Calculated properties

Calculations on the (001) face of intermetallic MnCoPt₂Ni₂ [P2/m] (thickness t = 6.3 Å) with HSE06 yield a calculated band gap of 0.00 eV.
Calculations on the (0001) face of intermetallic Au₂CuZn₄ [R3̄m] (thickness t = 20.4 Å) with r2SCAN+SOC yield a surface energy of 0.92 J/m2.
Calculations on magnesium palladium phosphide (MgPd₃P) [P1̄] with r2SCAN yield a lattice constant a of 3.943 Å, a lattice constant b of 5.833 Å and a lattice constant c of 6.913 Å.
Calculations on Mo replacing Mg (Mo_Mg) in γ-Mg₂SiO₄ (substituted fraction x = 1/16) with SCAN yield a net spin moment of the cell of 2 μB and a largest spin moment on one atom of 1.729 μB.
Calculations on the neutral Cd vacancy (V_Cd) (site 4 of 4) in Cd₄Hg₂S₃Se₃ [Pmm2] (24-atom supercell, referenced to the pure elements) with r2SCAN+D3(BJ)-ATM yield a formation energy of 4.25 eV.
With HISS, we obtain for the (100) face of barium calcium cadmium arsenide (BaCaCdAs₂) [Cmc2₁] (thickness t = 6.6 Å) an electron affinity of 3.02 eV.
With HSE06, we obtain for a neutral Kr interstitial in Mg3Zr [P4/mmm] (48-atom cell) a density of states within about 0.4 eV of the Fermi level of 0.453 states/eV per atom.
Calculations on a neutral Ti-on-I antisite in TiBr2I [Ama2] (32-atom cell, from the pure elements) with PET-OMat-S (machine-learned potential) (remark: doubtful: it includes the strain energy of another functional's geometry) yield a formation energy of 2.27 eV.
With r2SCAN+SOC, we obtain for the (010) face of intermetallic Ta₅Sn [Cmmm] (thickness t = 13.7 Å) a surface energy of 3.14 J/m2.
With MACE-MPA-0 (machine-learned potential), we obtain for Au replacing Co (Au_Co) in manganese cobalt germanide (Mn₂CoGe) [F4̄3m] (substituted fraction x = 1/8) a substitution energy of 1.68 eV.
Experiment gives MgSe (Fm-3m) a refractive index of 2.44 (rock salt, at 589 nm). Calculations on rock salt MgSe [Fm3̄m] with M06-SX yield an onset of strong absorption (10 per μm) of 4.859 eV, a reflectance at 589 nm of 17.57 %, a refractive index at 589 nm of 2.443, an extinction coefficient at 589 nm of 0.000, a refractive index at 193 nm of 3.655 and an extinction coefficient at 193 nm of 2.022.
With SOGGA, we obtain for SbTeS [P1̄] a shear modulus (Hill average) of 12.26 GPa, a Young's modulus (Hill average) of 31.49 GPa, a Poisson's ratio (Hill average) of 0.284, a longitudinal speed of sound in a polycrystal of 2.655 km/s, a transverse speed of sound in a polycrystal of 1.458 km/s and an elastic Debye temperature of 161.3 K.
Calculations on the (101̄1) face of intermetallic Fe₃Ga₂ [R3̄m] (thickness t = 6.7 Å) with HSE06 yield a work function of 4.24 eV.
With PBEsol, we obtain for V substituting for Ti (site 1 of 2) in La2Ti2SiO9 [C2/m] (1 in 4) (remark: doubtful) a net spin moment of the cell of 0.999 μB.
Calculations on the (112̄0) face of cesium bromide (CsBr₃) [R3̄m] (thickness t = 6.4 Å) with HISS+SOC yield an ionization energy of 7.74 eV.
Calculations on the (11-20) surface of Cs5CuSb2 [R-3m] (9.5 Å film) with LDA (remark: doubtful: it includes the strain energy of another functional's geometry) yield a surface energy of 0.39 J/m2.
With r2SCAN, we obtain for the (110) face of ordered Hf₀.₂Ti₀.₈C [C2/m] (thickness t = 8.8 Å) a work function of 3.92 eV.
Calculations on Al substituting for Ni in L12 Ni3Fe [Pm-3m] (1 in 24) with r2SCAN (remark: doubtful) yield a net spin moment of the cell of 40.32 μB.
Calculations on P replacing S (P_S) (site 6 of 8) in magnesium cadmium zinc sulfide (Mg₃Cd₂Zn₃S₈) [Pm] (substituted fraction x = 1/16) with r2SCAN (remark: doubtful: the moment doesn't fit the electron count, so bands are partly filled on this k-mesh) yield a net spin moment of the cell of 0.778 μB and a largest spin moment on one atom of 0.251 μB.
With PBEsol+DMFT, we obtain for FeCo6Ni2 [Immm] a calculated band gap of 0.00 eV.
Calculations on N substituting for O (site 6 of 7) in BaMn3O6 [C2/m] (1 in 24) with PBEsol (remark: not the ground state) yield a density of states within about 0.4 eV of the Fermi level of 0.387 states/eV per atom, a spin polarisation near the Fermi level of -14.43 %, a net spin moment of the cell of 39.14 μB and a largest spin moment on one atom of 3.066 μB.
With BEEF-vdW, we obtain for Pt4SeS3 [Pm-3m] a bulk modulus of 128 GPa.
Calculations on S replacing Br (S_Br) (3-fold site) in ordered Cs₀.₆Li₀.₄Br [Cm] (substituted fraction x = 1/15) with BEEF-vdW (remark: doubtful: it includes the strain energy of another functional's geometry) yield a substitution energy of 2.62 eV.
With r2SCAN, we obtain for the (112̄0) face of intermetallic Sc₃Zr [P6̄m2] (thickness t = 9.8 Å) a mean distance to the nearest neighbour of 3.075 Å, a distance between the film's outermost nuclei of 8.232 Å and a shortest distance between two atoms of 2.976 Å.
With HSE06, we obtain for Ga replacing Ge (Ga_Ge) (site 1 of 2) in strontium magnesium rhodium germanide (SrMgRh₂Ge₂) [P4mm] (substituted fraction x = 1/8) (remark: doubtful: it includes the strain energy of another functional's geometry) a substitution energy of -0.01 eV.
Calculations on ordered AlAs₀.₂₅Sb₀.₇₅ [P3m1] with MACE-MPA-0 (machine-learned potential) yield a lowest optical phonon at the zone centre (negative if imaginary) of 42.98 cm⁻¹.
With r2SCAN, we obtain for barium magnesium copper silicide (BaMgCu₂Si₂) [P3̄m1] a density of states within about 0.4 eV of the Fermi level of 0.432 states/eV per atom.
Calculations on the (001) face of calcium zinc silicide (Ca₃Zn₂Si₄) [C2/m] (thickness t = 16.2 Å) with r2SCAN yield a mean distance to the nearest neighbour of 2.600 Å, a distance between the film's outermost nuclei of 14.29 Å and a shortest distance between two atoms of 2.354 Å.
Calculations on niobium vanadium carbide (Nb₄VC₅) [C2/m] with PBEsol yield a density of states within about 0.4 eV of the Fermi level of 0.418 states/eV per atom.
Calculations on beryllium cadmium selenide (BeCdSe₂) [Pmc2₁] with PBEsol yield a hole mass (harmonic mean over directions) of 0.360 m_e, a shear modulus (Hill average) of 26.93 GPa, a Young's modulus (Hill average) of 70.69 GPa, a Poisson's ratio (Hill average) of 0.312 and a longitudinal speed of sound in a polycrystal of 4.314 km/s.
With DD-r2SCANH, we obtain for the neutral O vacancy (V_O) (site 3 of 4) in cadmium zinc oxide (CdZn₆O₇) [C2] (supercell size: 28 atoms) a calculated widest gap near the Fermi level of 2.910 eV and a calculated gap between filled and empty levels of 2.910 eV.
With PBEsol, we obtain for barium bismuth iodide (Ba₂BiI) [R3̄m] an elastic Debye temperature of 135.8 K.